First-principles data

CH₃CH₂I(ads) → CH₂CH₂I(ads) + H(ads) on Ru(0001) with 2.9 nm⁻² of preadsorbed trimethylenemethane, 1.02 nm² cell, tmm: trimethylenemethane by rev-vdW-DF2 (remark: further bonds break past the saddle) → C–H distance in the transition state, breaking bond 1.48 Å, ν_imag of the transition state (magnitude, slab frozen) 1026 1/cm, Q_ads^TS (Bader, net) -0.16 e, E_ZPE(TS) − E_ZPE(IS) -0.19 eV
the reaction Ir(EtCp)(CO)2* → Ir(cyclo[C(CHCH3)CHCHCHCH])(CO)2* + H* on Ir(111) precovered with 5.6 NH per nm², 1.61 nm² cell by rev-vdW-DF2 (remark: the layer has a lower arrangement that the search missed; the layer rearranges into a higher form than its reference, and a lower one may exist; the search may have missed a lower arrangement of the layer) → C–H distance in the transition state, breaking bond 1.56 Å, ν_imag of the transition state (magnitude, slab frozen) 616 1/cm, Q_ads^TS (Bader, net) -0.51 e, E_ZPE(TS) − E_ZPE(IS) -0.19 eV